Simulation summary

iron scandium selenide FeScSe3 (space group Cmc2_1)
functional: r2SCAN+rVV10
magnetic moment: 0.00 μB per atom

Mn2FeWO6 (space group R3)
functional: PBE0
remark: the magnetic order is undecided
magnetic moment: 0.40 μB per atom

gallium oxide Ga3O4 (space group R3m)
functional: DFT-r2SCAN
magnetic moment: 0.00 μB per atom

cobalt manganese sulfide CoMn2S3 (space group I-42d)
functional: r2SCAN+rVV10
magnetic moment: 0.33 μB per atom